First-principles data

Formula	Symmetry	Method	Result
C14H14N4O4Zn	Cc	r2SCAN+rVV10 shifted to the HSE06 gap	energy at which direct absorption first reaches 1 per micrometre 4.46 eV; computed absorption onset energy minus bandgap 0.12 eV; energy at which direct absorption first reaches 10 per micrometre 4.66 eV; optical absorption coefficient for vertical transitions at a wavelength of 589 nm 0.00 per μm; maximum theoretical PV efficiency for a 0.5-micrometer-thick absorber (direct absorption only) 0.0 %
4H-BaRuO$_3$	-	r²SCAN	plasma frequency ω$_p$ 1.86 eV; Fermi velocity v$_F$ (rms) 2.26 ×10⁵ m/s; ρλ 34.2 ×10⁻¹⁶ Ω m²; lowest plasma frequency ω$_p$ 0.95 eV; ω$_p$,max 2.17 eV; resistivity–mean free path product along the best axis 26.0 ×10⁻¹⁶ Ω m²
GdGaO3	R-3c	r²SCAN	in-plane (ab) hole effective mass 2.5 mₑ; m$_h$* (∥ c) 1.4 mₑ
KTP-type KSnO(AsO$_4$)	-	r²SCAN	per-atom electron population of the occupied K(3p) states 6.0; centre of gravity of the occupied K 3p states with respect to the top of the valence band -11.31 eV; per-atom electron population of the occupied Sn(5s) states 0.7; centre of gravity of the occupied Sn 5s states with respect to the top of the valence band -6.76 eV; per-atom electron population of the occupied Sn(5p) states 0.9; centre of gravity of the occupied Sn 5p states with respect to the top of the valence band -4.09 eV
hexagonal LaPtP	P$\bar{6}$m2, no. 187	r²SCAN	V$_{zz}$ at the La nucleus -4.06 ×10²¹ V/m²; EFG asymmetry parameter η at the La site 0.00; magnitude of e²qQ/h at the La site 20.2 MHz; maximum lanthanum nuclear quadrupole resonance (NQR) frequency 4.33 MHz; V$_{zz}$ at the P nucleus -5.58 ×10²¹ V/m²; EFG asymmetry parameter η at the P site 0.00
LiPtRhO4	Imma	r²SCAN	V$_{zz}$ at the Li nucleus 0.041 ×10²¹ V/m²; EFG asymmetry parameter η at the Li site 0.98; magnitude of e²qQ/h at the Li site 0.039 MHz; maximum lithium nuclear quadrupole resonance (NQR) frequency 0.023 MHz; V$_{zz}$ at the Rh nucleus 4.18 ×10²¹ V/m²; EFG asymmetry parameter η at the Rh site 0.83
W2NiIr9	P4/mmm	r²SCAN	ρλ product along the least favorable axis 19.9 ×10⁻¹⁶ Ω m²
NiCu4Sn	Pmmn	r²SCAN	absorption cross section per unit volume of a small sphere in water from 400 to 700 nm 21 μm²/μm³; absorption cross section per unit volume of a small sphere in water from 700 to 1350 nm 4.7 μm²/μm³